First-principles data

Crystal & Space group & Functional & Longitudinal speed of sound in a polycrystal [km/s] & Transverse speed of sound in a polycrystal [km/s] & Elastic Debye temperature [K] & measured \\
\hline
cubic Ca2 Ni1 Pd1 & No. 225 & PET-OMat-S (machine-learned potential) & 3.978 & 1.912 & 231.8 & - \\
cubic Hf1 Mn4 Ti1 & No. 216 & PET-OMat-S (machine-learned potential) & 5.003 & 2.179 & 309.0 & - \\
RuNi3Al4 & Im-3m & PET-OMat-S (machine-learned potential) & 6.571 & 3.517 & 504.7 & - \\
orthorhombic Al2 Ga3 In1 N6 & No. 21 & DFT-PBEsol & 7.520 & 4.179 & 610.9 & - \\
cubic CsCdCl3 & No. 221 & PET-OMAD-S (machine-learned potential) & 3.645 & 1.984 & 216.5 & - \\
monoclinic Ge3 N8 Si2 Sn1 & No. 6 & PET-OMAD-S+D3(BJ) (machine-learned potential) & 7.082 & 3.760 & 544.5 & - \\
monoclinic Al2 B1 Ga1 Sb4 & No. 6 & SevenNet-l3i5 (machine-learned potential) & 4.087 & 2.107 & 235.3 & - \\
SrCaBi3 & C2/c & DFT-r2SCAN & 2.874 & 1.482 & 152.4 & - \\
cubic Nb1 Ta1 & No. 227 & MACE-MPA-0 (machine-learned potential) & 4.000 & 1.233 & 158.8 & Nb0.5Ta0.5 (alloy, Im-3m): Debye temperature 261 K \\
rhombohedral Cs3 K1 O6 Pb4 & No. 146 & DFT-HSE06 & 2.227 & 1.260 & 139.9 & - \\
triclinic Mg1 S4 Te1 Zn4 & No. 1 & DFT-PBEsol & 4.953 & 2.552 & 306.4 & - \\
cubic Ge4 Ni3 Pt1 Ti4 & No. 215 & DFT-PBEsol & 5.904 & 3.241 & 433.4 & - \\
cubic Be4 O1 Se3 & No. 215 & DFT-PBEsol & 6.560 & 3.912 & 536.5 & - \\
HfMoSi & Fmmm & DFT-PBEsol & 5.683 & 3.261 & 429.1 & - \\
cubic B3 In1 N4 & No. 215 & GFN1-xTB (tight binding) & 8.970 & 4.900 & 806.8 & - \\
monoclinic Cu3 Ti2 & No. 12 & DFT-PBEsol & 5.444 & 2.598 & 366.3 & - \\